formula & symmetry & case & theory & displacement d$_{max}$ of the most displaced host atom [Å] \\
\hline
Al$_2$PSb & R3m, rhombohedral & neutral fluorine interstitial defect (F$_{\mathrm{i}}$), periodic cell with 28 atoms & DFT-PBEsol & 0.344 \\